{"formula": "AuAl₂", "sg": "#225", "case": "suspended (100)-oriented film, 2.9 nm in thickness,, 19-atomic-layer slab with two Al-terminated surfaces", "xc": "RPBE on rescaled r2SCAN geometries", "density of states at the Fermi level [states/(eV atom)]": 0.383}
{"formula": "Co₂Si", "sg": "#62", "case": "Co randomly substituted for Si, 36% of Si sites or 12.0 defects per 100 total sites, initial magnetic moments parallel", "xc": "LDA on PBEsol geometries", "remark": "any ferromagnetism of this host is weak, and may not be real", "density of states at the Fermi level [states/(eV atom)]": 0.91}
{"formula": "ZrSi₂", "sg": "#63", "case": "O atoms dispersed at random in the lattice interstices, 5.9 defects per 100 lattice sites", "xc": "LDA on PBEsol geometries", "density of states at the Fermi level [states/(eV atom)]": 0.25}
{"formula": "Ti", "sg": "P63/mmc", "case": "free-standing 3.01 nm thick (0001) film, 13 atomic layers", "xc": "r2SCAN", "remark": "magnetic here, unlike the bulk, perhaps spuriously; functionals differ widely on its moments", "density of states at the Fermi level [states/(eV atom)]": 0.798}
{"formula": "NiAl", "sg": "#221", "case": "Cl randomly substituted for Ni, 2.8 defects per 100 lattice sites, i.e. 6% of the Ni sublattice", "xc": "LDA on PBEsol geometries", "density of states at the Fermi level [states/(eV atom)]": 0.36}
{"formula": "W", "sg": "#229", "case": "Ni randomly substituted for W, 3.0 defects per 100 lattice sites", "xc": "LDA on PBEsol geometries", "density of states at the Fermi level [states/(eV atom)]": 0.52}
{"formula": "Ru", "sg": "P63/mmc", "case": "randomly placed Ta atoms on Ru sites, 12.0 per 100 lattice sites", "xc": "PBEsol", "density of states at the Fermi level [states/(eV atom)]": 0.81}
{"formula": "LuSi", "sg": "#63", "case": "anti-site disordering, degree of long-range order η = 0.75, 1 for perfect order, 0 for a random alloy", "xc": "PBEsol", "remark": "the lattice partly rebuilt itself on relaxing; a cell changed shape, which a film might not allow; not fully relaxed", "density of states at the Fermi level [states/(eV atom)]": 0.55, "energy per atom relative to the perfect crystal [eV atom⁻¹]": 0.283}
{"formula": "Ta₂N", "sg": "#164", "case": "isolated [0001] nanowire with a diameter of 0.79 nm, made, 18-atom Ta₁₂N₆ repeat unit", "xc": "PBEsol on rescaled r2SCAN geometries", "density of states at the Fermi level [states/(eV atom)]": 0.564}
{"formula": "Rh", "sg": "Fm-3m", "case": "randomly placed Zr atoms on Rh sites, 5.8 per 100 lattice sites", "xc": "LDA on PBEsol geometries", "density of states at the Fermi level [states/(eV atom)]": 1.2}
{"formula": "ScAl", "sg": "#221", "case": "isolated [111] nanowire with a diameter of 0.77 nm, made, 14-atom Al₇Sc₇ repeat unit", "xc": "PBEsol on rescaled r2SCAN geometries", "remark": "partly reconstructed from the ideal cut", "density of states at the Fermi level [states/(eV atom)]": 0.807}
{"formula": "Re", "sg": "P63/mmc", "case": "free-standing 0.97 nm diameter [2-1-10] nanowire, 14 atoms per repeat", "xc": "PBEsol + non-self-consistent spin-orbit coupling on rescaled r2SCAN geometries", "density of states at the Fermi level [states/(eV atom)]": 0.816}
{"formula": "PtAl", "sg": "#198", "case": "suspended (100)-oriented film, 0.73 nm in thickness,, film of 6 atomic layers, two mixed Al/Pt surfaces cut 0.92 Å above the underlying Al/Pt layer, top surface covered with an ordered hydrogen adlayer of 4.2 atoms nm⁻²", "xc": "PBEsol + non-self-consistent spin-orbit coupling on rescaled r2SCAN geometries", "DOS at EF per conductor atom [states/(eV atom)]": 0.285}
{"formula": "NiSi", "sg": "#62", "case": "isolated [001] nanowire with a diameter of 1.51 nm, made, 84-atom Ni₄₂Si₄₂ repeat unit", "xc": "r2SCAN", "remark": "partly reconstructed from the ideal cut", "density of states at the Fermi level [states/(eV atom)]": 0.347}
{"formula": "ZrN", "sg": "#225", "case": "suspended (100)-oriented film, 2.29 nm in thickness,, thickness of 10 atomic planes", "xc": "PBEsol on rescaled r2SCAN geometries", "density of states at the Fermi level [states/(eV atom)]": 0.329}
{"formula": "OsSi", "sg": "#221", "case": "suspended (100)-oriented film, 1.91 nm in thickness,, 13-atomic-layer slab with two Si-terminated surfaces", "xc": "r2SCAN", "remark": "magnetic here, unlike the bulk, perhaps spuriously; functionals differ widely on its moments; another spin state competes", "density of states at the Fermi level [states/(eV atom)]": 0.297}
{"formula": "TiSi2", "sg": "Cmcm", "case": "randomly placed interstitial O atoms, 3.0 per 100 lattice sites, begun on the site that a later DFT search found", "xc": "r2SCAN on PBEsol geometries", "density of states at the Fermi level [states/(eV atom)]": 0.27}
{"formula": "OsAl", "sg": "Pm-3m", "case": "free-standing 1.17 nm diameter [100] nanowire, 24 atoms per repeat, as Al12Os12", "xc": "RPBE on rescaled r2SCAN geometries", "remark": "functionals differ widely on its moments", "density of states at the Fermi level [states/(eV atom)]": 0.988}
{"formula": "Cu3Al", "sg": "Pmmn", "case": "free-standing 0.74 nm diameter [001] nanowire, with the a axis shorter than b, 16 atoms per repeat, as Al4Cu12", "xc": "PBEsol on rescaled r2SCAN geometries", "density of states at the Fermi level [states/(eV atom)]": 0.370}
{"formula": "Mo", "sg": "Im-3m", "case": "randomly placed S atoms on Mo sites, 3.0 per 100 lattice sites", "xc": "r2SCAN on PBEsol geometries", "density of states at the Fermi level [states/(eV atom)]": 0.57}
{"formula": "RuSi", "sg": "#221", "case": "suspended (110)-oriented film, 1.86 nm in thickness,, thickness of 9 atomic planes", "xc": "RPBE on rescaled r2SCAN geometries", "density of states at the Fermi level [states/(eV atom)]": 0.281}
{"formula": "CoSi", "sg": "#198", "case": "suspended (111)-oriented film, 0.76 nm in thickness,, Cl-covered top face (3 atoms per nm², ordered), Co termination cut 0.71 Å above the next Si layer, opposite face unlike it, 12 atomic planes", "xc": "RPBE on rescaled r2SCAN geometries", "remark": "functionals differ widely on its moments", "DOS at EF per conductor atom [states/(eV atom)]": 0.620}
{"formula": "Cu2Al3", "sg": "P-3m1", "case": "free-standing 0.5 nm thick (0001) film, 5 atomic layers, both faces Al-terminated and cut 0.95 Å above the next Cu layer", "xc": "r2SCAN", "density of states at the Fermi level [states/(eV atom)]": 0.442}